First-principles data

HSE06 on r2SCAN geometries gives an O atom (neighbours Zn at 2.04 Å (which has 4 O), Zn at 2.10 Å (4 O), In at 2.15 Å (5 O), In at 2.16 Å (5 O); 3.14 Å from the defect) at an O vacancy with one H 2.0 Å away (charge 0; as H on metal; the missing O was bonded to 2 In and 2 Zn; the metals nearest to the vacant site are In at 2.1 Å, In at 2.2 Å, Zn at 2.2 Å, Zn at 2.4 Å and Zn at 3.4 Å) in a-InGaZnO (In:Ga:Zn = 2:1:1) (remark: not checked against measurements; a learned potential made the glass; it may ionize in a larger cell; this form is never the stable one in HSE06) an isotropic ¹⁷O hyperfine coupling of -65.1 MHz, a principal ¹⁷O hyperfine value (smallest in size) of -56.9 MHz, a principal ¹⁷O hyperfine value (middle in size) of -57.2 MHz and a principal ¹⁷O hyperfine value (largest in size) of -81.2 MHz. DFT (r2SCAN) predicts that the metal atom (of those within 4 Å) whose 1s level changes most at interstitial H (charge +1) in amorphous indium-gallium oxide (1:5 In:Ga) (remark: such values missed their lab check, which had only other elements; a learned potential made the glass; some sites include a lasting rearrangement of the glass) has a size of the quadrupole coupling C_Q of ¹¹⁵In (mean over 8 sites where that is In) of 247 MHz, a size of the quadrupole coupling C_Q of ¹¹⁵In (lowest of 8 sites where that is In) of 188 MHz, a size of the quadrupole coupling C_Q of ¹¹⁵In (highest of 8 sites where that is In) of 357 MHz, a scatter (1σ) of the size of the quadrupole coupling C_Q of ¹¹⁵In (over 8 sites where that is In) of 55 MHz, a size of the quadrupole coupling C_Q of ¹¹⁵In (mean over the 3 sites where it's bonded to 5 O) of 225 MHz and a size of the quadrupole coupling C_Q of ¹¹⁵In (mean over the 5 sites where it's bonded to 6 O) of 260 MHz. r2SCAN+rVV10 predicts that Ga/La co-substituted wurtzite AlN with cation-site fractions of 12.5% Ga and 12.5% La (stress-free, one quasi-random Al36Ga6La6N48 cell, uniform polarization reversal through the layered hexagonal structure) (remark: this method missed its lab check; real films switch at far lower fields) has an intrinsic coercive field from the path's steepest slope (forward) of 31.6 MV/cm and an intrinsic coercive field from the path's steepest slope (backward) of 31.7 MV/cm. DD-PBE0 on HSE06 geometries predicts that the Mg–Mg complex (Mg_{Ga}–Mg_{Ga}) in wurtzite gallium nitride [P6₃mc, No. 186] (charge -1, spin 1/2, about Cs symmetry, nucleus: Mg with 4 N at 2.01 to 2.10 Å, part of the defect, 2.1 Å from the atom with the most spin) has a quadrupole coupling eQVzz/h of ²⁵Mg of 10.1 MHz and a net spin on the atom (in its Voronoi cell) of 0.013 electrons. r2SCAN+rVV10 gives the etch step (*Si)2(*SiH)SiBr + Br2(g) → (*Si)(*SiH)SiBr2 + *SiBr (Br2 breaking the Si-Si back bond) on dimerized Si(100)-(2×1) with one terminal Si-H bond per dimer atom (1.18 nm² cell) (remark: its k-points omit Γ, so the gap may be too wide) a highest occupied level of the slab (before the step, relative to vacuum) of -5.45 eV, a lowest unoccupied level of the slab (before the step, relative to vacuum) of -3.78 eV, a highest occupied level of the slab (after the step, with any gaseous product gone, relative to vacuum) of -5.61 eV and a lowest unoccupied level of the slab (after the step, with any gaseous product gone, relative to vacuum) of -3.89 eV. ωB97M-V/SMD//B3LYP-D4 with no outer waters and a literature proton hydration energy gives the aqueous deprotonation with ligand loss [Pt(C₂HO₄)(H₂O)₃]⁺ → [Pt(C₂O₄)(H₂O)₂] + H₂O + H⁺ (ligand, in any protonation state: oxalate) (remark: this method missed its lab check; the method's mean absolute error on like measurements is 4.1 log units) a pKa at 25 °C of -8.8 and a standard Gibbs energy of reaction at 25 °C of -50.1 kJ/mol. DD-r2SCAN gives a Sb substitutional on Ga in 3C-gallium phosphide (net spin 0 μB at charge +2 and 1 μB at charge +1) (remark: from an extrapolated curve; such barriers missed their lab check, and real ones can be far lower) a classical capture barrier from the configuration-coordinate curves (electron capture at charge +2) of 2.00 eV. ωB97M-V with measured sublimation enthalpies and rev-vdW-DF2's formation energy of the solid gives the reaction Mo((CH3)3CN)2(N(CH3)2)2(g) + 2 SiH4(g) → MoSi2(s) + 2 CH3C(CH2)CH3(g) + 4 HCN(g) + 9 H2(g) (remark: this method missed its lab check) a reaction enthalpy at 298 K of 4.06 eV. DFT (r2SCAN) gives Sb_Zr in a-ZrB₂ (mean over sites) (remark: not checked against measurements; a learned potential made the glass) a substitution energy (against bulk Sb and bulk Zr) of 4.11 eV. HSE06 ΔSCF on r2SCAN+rVV10 geometries gives an O atom (bonded to C and Hf; accepting an H bond from O; one of 4 alike) of intact adsorbed Hf(OEt)4 on hydroxylated alpha-phase Al₂O₃ (0001) with 15.3 × 10¹⁴ bridging OH groups per cm² (coverage 0.73 per nm²) (remark: not checked against measurements) a core-level O 1s binding-energy shift (relative to O bonded to C and Hf in gaseous Hf(OEt)4, a mean over 4 such atoms) of -0.86 eV. harmonic transition-state theory on rev-vdW-DF2 predicts that the step Ir(acac)(CO)₂* → Ir(CO)₂* + acac* on an Ir(211) slab carrying 7.7 preadsorbed NH per nm² (1.82 nm² cell, acac: acetylacetonate) (remark: this method missed its lab check on clean surfaces' barriers; may be too fast, as any rise to the separated fragments isn't counted) has a log10 of the reaction probability per collision from the gas (300 °C, if the layer doesn't block it) of 0.0. DFT (r2SCAN) predicts that the vacancy–S complex (V_{Ga}–S_{As}) in zincblende gallium arsenide (net spin 1 μB at charge -1 and 0 μB at charge -2) (remark: this method missed its lab check) has a transition level above valence band (-1/-2) of 0.36 eV and a transition level below conduction band (-1/-2) of 0.60 eV.